Computed values

crystal & symmetry & system & experiment & functional & remark & E_surf [J m⁻²] \\
\hline
MgAl2Si2 & P-3m1 & (11-20) surface, 6.1 Å film & - & PET-OMat-S (machine-learned potential) & - & 0.87 \\
AgZn₂Sr (110) & P4/mmm, no. 123 & 7.3 Å thin film & - & SevenNet-l3i5 (machine-learned potential) & - & 0.26 \\
AlB₂P₂As (112̄0) & P3m1, no. 156 & 5.0 Å thin film & - & SevenNet-l3i5 (machine-learned potential) & - & 0.93 \\
hcp aluminum (101̄0) & - & 19.7 Å thin film & Al (fcc, Fm-3m): mean surface energy 1.169 J/m² (polycrystal, ultrasonic measurement) & EAM (force field) & - & 0.90 \\
NiAl3 & R-3m & (11-20) surface, 8.6 Å film & - & MACE-MPA-0 (machine-learned potential) & - & 1.18 \\
B31 nickel monosilicide (001) & - & 8.4 Å thin film & - & SevenNet-0 (machine-learned potential) & - & 1.45 \\
LaSH (100) & P4/nmm, no. 129 & 8.1 Å thin film & - & PBE & - & 0.87 \\
CuRu3 & Pm-3m & (111) surface, 6.5 Å film & - & r²SCAN & doubtful: it includes the strain energy of another functional's geometry & 1.99 \\
ZrGeO4 & I-4m2 & (100) surface, 3.9 Å film & - & PBE & - & 0.67 \\
ordered InP₀.₂As₀.₈ (112̄0) & R3m, no. 160 & 6.4 Å thin film & - & PBEsol & - & 0.60 \\
In₃PAs₂ (112̄0) & P3m1, no. 156 & 8.5 Å thin film & - & PBE & doubtful: it includes the strain energy of another functional's geometry & 0.46 \\
zinc tin nitride (112̄0) & R3m, no. 160 & 5.1 Å thin film & - & PBE & - & 1.22 \\